DFT results

rhombohedral ZrTiPtSe6 (R3, No. 146) (constrained to the ZrSnPtSe6 lattice) was studied in rev-vdW-DF2, where its avg. NN distance rNN equals 2.596 angstrom and its average of the 6 shortest interatomic distances from the Ti site equals 2.600 angstrom. orthorhombic MnFeNi2 (Pmmm, No. 47) ((001) biaxial strain, ε∥ = +2.4%, ε⊥ = 0) was studied in PBEsol (remark: not the ground state), where its avg. NN distance rNN equals 2.447 angstrom, its minimum first-shell distance around Fe equals 2.450 angstrom and its distance from iron to the furthest atom in its first coordination sphere equals 2.522 angstrom. orthorhombic TiRuO4 (Cmmm, No. 65) (+2.4% shear deformation between [001] and [010]) was studied in PBEsol, where its avg. NN distance rNN equals 1.950 angstrom, its minimum first-shell distance around Ti equals 1.956 angstrom and its distance from titanium to the furthest atom in its first coordination sphere equals 1.989 angstrom. Within PBE+D3(BJ), WZrS3Te (P-6m2) (on the lattice of WMoS3Te) is found to have an avg. NN distance rNN of 2.564 angstrom and an average of the 6 shortest interatomic distances from the Zr site of 2.709 angstrom. tetragonal Mg2PdZn (P4/mmm, No. 123) (+1% strain along the [001] axis, no transverse cell relaxation) was studied in PBEsol, where its avg. NN distance rNN equals 2.751 angstrom, its minimum first-shell distance around Pd equals 2.725 angstrom and its distance from palladium to the furthest atom in its first coordination sphere equals 2.725 angstrom. A two-dimensional (2D) nanosheet of bismuth sulfide bromide was studied in PBEsol, where its avg. NN distance rNN equals 2.823 angstrom, its separation of the outermost nuclei along the surface normal equals 6.472 angstrom, its a-axis length equals 4.080 angstrom, its b equals 5.522 angstrom and its average of the 6 shortest interatomic distances from the Bi site equals 2.827 angstrom. Within PBEsol, a two-dimensional (2D) nanosheet of carbon (in-plane uniaxial ε = +2.4%, ⊥ shortest lattice translation) is found to have an avg. NN distance rNN of 1.428 angstrom, a separation of the outermost nuclei along the surface normal of 0.000 angstrom, a minimum first-shell distance around C of 1.428 angstrom, a distance from carbon to the furthest atom in its first coordination sphere of 1.450 angstrom and a resulting in-plane strain in the transverse direction of -0.409 %. Within PBEsol, trigonal InBP2 (P3m1, No. 156) (constrained to the GaBP2 lattice) is found to have an avg. NN distance rNN of 2.042 angstrom and an average of the 4 shortest interatomic distances from the In site of 2.350 angstrom. Within PBE, Mo7CrN8 (Cm) (-1.5% biaxial strain in the (001) plane, other dimensions held) is found to have an avg. NN distance rNN of 2.107 angstrom, a minimum first-shell distance around Cr of 2.046 angstrom and a distance from chromium to the furthest atom in its first coordination sphere of 2.171 angstrom. monoclinic W4Hf3Si5 (Cm, No. 8) ((001) biaxial strain, ε∥ = +1.5%, ε⊥ = 0) was studied in PBE, where its avg. NN distance rNN equals 2.557 angstrom, its minimum first-shell distance around Hf equals 2.740 angstrom and its distance from hafnium to the furthest atom in its first coordination sphere equals 3.636 angstrom. Within LDA, a two-dimensional (2D) nanosheet of WMoS4 is found to have an avg. NN distance rNN of 2.385 angstrom, a separation of the outermost nuclei along the surface normal of 3.119 angstrom, an a-axis length of 3.127 angstrom, a b of 5.417 angstrom and an average of the 3 shortest interatomic distances from the S site of 2.386 angstrom. Within PBEsol, GaAl4As5 (R3m) (+2.4% uniaxial strain along [0001], other dimensions held) is found to have an avg. NN distance rNN of 2.472 angstrom, a minimum first-shell distance around As of 2.471 angstrom and a distance from arsenic to the furthest atom in its first coordination sphere of 2.500 angstrom. Within PBEsol, RhPt (R-3m) (+1.12% shear strain between [0001] and [11-20]) is found to have an avg. NN distance rNN of 2.707 angstrom, a minimum first-shell distance around Rh of 2.707 angstrom and a distance from rhodium to the furthest atom in its first coordination sphere of 2.732 angstrom. monoclinic LN (P21/c, No. 14) (+3% strain along the [010] axis, no transverse cell relaxation) was studied in PBEsol, where its avg. NN distance rNN equals 1.913 angstrom, its minimum first-shell distance around Li equals 1.929 angstrom and its distance from lithium to the furthest atom in its first coordination sphere equals 2.300 angstrom. orthorhombic LiLaGeP2 (Pmmm, No. 47) (constrained to the LiLaSnP2 lattice) was studied in PBEsol, where its avg. NN distance rNN equals 2.684 angstrom and its average of the 8 shortest interatomic distances from the Ge site equals 2.836 angstrom. Within PBEsol, trigonal Ba2CoCuO6 (P-3m1, No. 164) (-4.5% strain along the [0001] axis, no transverse cell relaxation) is found to have an avg. NN distance rNN of 2.053 angstrom, a minimum first-shell distance around Co of 1.858 angstrom and a distance from cobalt to the furthest atom in its first coordination sphere of 1.858 angstrom. rhombohedral AgNiCu2 (R-3m, No. 166) (constrained to the CoNiCu2 lattice) was studied in PBEsol, where its avg. NN distance rNN equals 2.406 angstrom and its average of the 12 shortest interatomic distances from the Ag site equals 2.541 angstrom. monoclinic Sn7ZnO8 (Cm, No. 8) (+2% strain along the [100] axis, no transverse cell relaxation) was studied in rev-vdW-DF2, where its avg. NN distance rNN equals 2.137 angstrom, its minimum first-shell distance around Sn equals 2.140 angstrom and its distance from tin to the furthest atom in its first coordination sphere equals 2.407 angstrom. Within LDA, C54 titanium disilicide (+2.4% strain along the [100] axis, no transverse cell relaxation) is found to have an avg. NN distance rNN of 2.523 angstrom, a minimum first-shell distance around Si of 2.519 angstrom and a distance from silicon to the furthest atom in its first coordination sphere of 2.793 angstrom. Sr2TiNbO6 (P4/mmm) (-3% biaxial strain in the (001) plane, other dimensions held) was studied in PBE, where its avg. NN distance rNN equals 2.104 angstrom, its minimum first-shell distance around Ti equals 1.943 angstrom and its distance from titanium to the furthest atom in its first coordination sphere equals 1.987 angstrom. Within PBEsol, orthorhombic Hf6ZrTaN8 (Fmm2, No. 42) ((100) biaxial strain, ε∥ = +3%, ε⊥ = 0) is found to have an avg. NN distance rNN of 2.261 angstrom, a minimum first-shell distance around N of 2.240 angstrom and a distance from nitrogen to the furthest atom in its first coordination sphere of 2.345 angstrom. Within PBE, a two-dimensional (2D) nanosheet of GeNBr is found to have an avg. NN distance rNN of 2.186 angstrom, a separation of the outermost nuclei along the surface normal of 5.588 angstrom, an a-axis length of 3.321 angstrom, a b of 3.884 angstrom and an average of the 4 shortest interatomic distances from the Ge site of 2.019 angstrom. Within PBE+D3(BJ), hexagonal AuGaS2 (P-6m2, No. 187) (constrained to the TlGaS2 lattice) is found to have an avg. NN distance rNN of 2.353 angstrom and an average of the 4 shortest interatomic distances from the Au site of 2.462 angstrom. La3Ni2B2N3 (I4/mmm) (+2.4% biaxial strain in the (001) plane, other dimensions held) was studied in r²SCAN, where its avg. NN distance rNN equals 2.049 angstrom, its minimum first-shell distance around La equals 2.556 angstrom and its distance from lanthanum to the furthest atom in its first coordination sphere equals 2.721 angstrom. Within PBEsol, VMnNi6 (Pmm2) (+4.5% shear strain between [010] and [100]) is found to have an avg. NN distance rNN of 2.422 angstrom, a minimum first-shell distance around Ni of 2.415 angstrom and a distance from nickel to the furthest atom in its first coordination sphere of 2.531 angstrom. rhombohedral nickel phosphorus triselenide (R3, No. 146) ((0001) biaxial strain, ε∥ = +1.5%, ε⊥ = 0) was studied in r2SCAN+rVV10, where its avg. NN distance rNN equals 2.281 angstrom, its minimum first-shell distance around Ni equals 2.576 angstrom and its distance from nickel to the furthest atom in its first coordination sphere equals 2.576 angstrom. Within r²SCAN, monoclinic HfWO5 (Pm, No. 6) (remark: doubtful: the cell's symmetry or starting geometry may have kept it from a lower structure) is found to have an avg. NN distance rNN of 1.898 angstrom. orthorhombic Ru3Cu (Pmm2, No. 25) (constrained to the Ru3Pt lattice) was studied in r²SCAN, where its avg. NN distance rNN equals 2.641 angstrom and its average of the 12 shortest interatomic distances from the Cu site equals 2.699 angstrom. spinel zirconium(IV) nitride (constrained to the Sn3N4 lattice) was studied in LDA, where its avg. NN distance rNN equals 2.090 angstrom and its average distance from the Zr site to the atoms in its nearest-neighbour shell equals 2.140 angstrom. Within PBE, trigonal CdMnS2 (P3m1, No. 156) (constrained to the CdMnSe2 lattice) is found to have an avg. NN distance rNN of 2.573 angstrom and an average of the 4 shortest interatomic distances from the S site of 2.624 angstrom. Within PBEsol, hexagonal Au3Ni3Sn2 (P-6m2, No. 187) (remark: doubtful) is found to have an avg. NN distance rNN of 2.688 angstrom. tetragonal Sr2CuO2Br2 (I4/mmm, No. 139) (+2.25% strain along the [001] axis, no transverse cell relaxation) was studied in r2SCAN+D3(BJ), where its avg. NN distance rNN equals 2.480 angstrom, its minimum first-shell distance around Br equals 3.099 angstrom and its distance from bromine to the furthest atom in its first coordination sphere equals 3.147 angstrom.